Relaxed structures from a DFT study of the gas-phase reaction Si(OCH3)3(CH2CH2CH3) + Si(OH)(OSiH3)3 → Si(OH)(OCH3)2(CH2CH2CH3) + Si(OCH3)(OSiH3)3; second reactant: a molecular model of a lone silanol, surface modeled: silica

They can include metastable forms and fragments. Learned potentials proposed many of the starting structures.

A free molecule (5 C, 14 H, 3 O and 1 Si atoms, singlet), relaxed in ωB97X-D3(BJ):
23
pbc="F F F"
C -2.727 0.46 -2.075
H -2.867 -0.619 -2.258
H -2.828 0.981 -3.04
H -3.55 0.794 -1.423
C -1.37 0.733 -1.426
H -1.241 1.82 -1.285
H -0.563 0.425 -2.114
C -1.19 0.025 -0.075
H -1.979 0.338 0.631
H -1.309 -1.067 -0.192
Si 0.45 0.362 0.711
O 0.659 1.956 1.056
H 1.385 2.391 0.601
O 1.713 -0.006 -0.284
C 1.886 -1.314 -0.799
H 1.903 -2.068 0.007
H 1.079 -1.577 -1.505
H 2.845 -1.355 -1.338
O 0.502 -0.532 2.081
C 1.585 -0.448 2.993
H 1.692 0.575 3.39
H 2.537 -0.74 2.514
H 1.39 -1.135 3.83

An intermediate (6 C, 26 H, 7 O and 5 Si atoms, singlet), relaxed in ωB97X-D3(BJ):
44
pbc="F F F"
C -3.937 0.147 -1.563
H -4.43 -0.772 -1.92
H -3.705 0.765 -2.447
H -4.661 0.702 -0.945
C -2.665 -0.182 -0.782
H -2.212 0.756 -0.419
H -2.929 -0.762 0.118
C -1.638 -0.97 -1.61
H -1.409 -0.42 -2.537
H -2.075 -1.939 -1.907
Si -0.049 -1.311 -0.709
O -0.533 -2.624 0.229
C 0.333 -3.311 1.106
H 0.416 -4.37 0.807
H 1.352 -2.883 1.121
H -0.061 -3.282 2.137
O 1.218 -2.017 -1.535
C 1.325 -3.392 -1.849
H 2.079 -3.877 -1.206
H 0.367 -3.921 -1.725
H 1.651 -3.49 -2.897
O 0.088 -0.251 0.805
C -0.637 -0.423 2.039
H -1.23 0.48 2.229
H -1.292 -1.29 1.915
H 0.075 -0.578 2.858
O 0.798 0.28 -1.201
H 1.626 0.082 -1.656
Si 1.019 1.19 0.385
O 2.65 1.105 0.149
Si 3.837 1.479 1.233
H 5.126 1.329 0.51
H 3.823 0.545 2.387
H 3.723 2.877 1.718
O 1.086 1.685 1.993
Si 0.586 3.083 2.683
H 1.04 3.063 4.098
H -0.9 3.178 2.668
H 1.154 4.279 2.013
O 0.166 2.481 -0.175
Si -0.205 3.003 -1.69
H -0.62 4.423 -1.57
H -1.325 2.223 -2.272
H 0.975 2.913 -2.587
